When the Sb(0001)/Rb2PbCl6(111) interface is calculated with r²SCAN+rVV10 with HSE06 band edges (remark: this method failed a lab check: a barrier's change between two metals on one substrate), the n-type Schottky barrier height is 0.15 eV and the p-type Schottky barrier height is 2.13 eV. When the interface between Mo8P5 and Si(001) is calculated with r²SCAN with HSE06 band edges (remark: this method failed its lab check), the n-type Schottky barrier height is 0.59 eV and the p-type Schottky barrier height is 0.53 eV. We ran r²SCAN+rVV10 with HSE06 band edges on the TaAs(001)/AlInN2(010) [wurtzite (10-10)] interface (remark: this method failed a lab check: a barrier's change between two metals on one substrate) and found that its n-type Schottky barrier height is 0.18 eV and its p-type Schottky barrier height is 2.34 eV. When the interface between TiPt3 and GaN(10-10) is calculated with r²SCAN with HSE06 band edges (remark: this method failed its lab check), the n-type Schottky barrier height is 1.12 eV and the p-type Schottky barrier height is 2.03 eV. When the CoPt(101)/CrBr3(0001) interface is calculated with r²SCAN+rVV10 with HSE06 band edges (remark: this method failed a lab check: a barrier's change between two metals on one substrate), the n-type Schottky barrier height is 0.67 eV and the p-type Schottky barrier height is 2.33 eV. When the interface between ErSi and AlN(10-10) is calculated with r²SCAN with HSE06 band edges (remark: this method failed its lab check; 4f levels left out), the n-type Schottky barrier height is 2.32 eV and the p-type Schottky barrier height is 3.29 eV. When the IrO2(100)/BP(110) interface is calculated with r²SCAN+rVV10 with HSE06 band edges (remark: this method failed a lab check: a barrier's change between two metals on one substrate), the n-type Schottky barrier height is 1.67 eV and the p-type Schottky barrier height is 0.28 eV. When the interface between Tl and SiGe(110) is calculated with r²SCAN with HSE06 band edges, the n-type Schottky barrier height is 0.80 eV and the p-type Schottky barrier height is 0.24 eV.